Computed values

Si(100) 2×1 with both atoms of every dimer bearing one H, and Cl in place of 0.8 H per nm², 1.18 nm^2 surface supercell by r²SCAN+rVV10 → pre-modification mean Bader charge of surface Si that becomes bonded to 1 added Cl 0.68 e, final-state mean Bader charge of surface silicon bonded to 1 added Cl 0.61 e, average initial length of the Si–Si back bonds left unbroken by the modification, for surface Si atoms that bond to 1 added Cl 2.373 Å, mean bond distance from surface Si carrying 1 added Cl to its back-bonded Si neighbors, intact bonds, after modification 2.373 Å